{"compound": "cubic C(100) grown on tetragonal TlAlF4(001)", "method": "r2SCAN+rVV10", "W_sep [J/m²]": 0.29, "shortest interatomic distance across the interface [Å]": 3.12, "potential step due to the interface dipole [eV]": 0.55}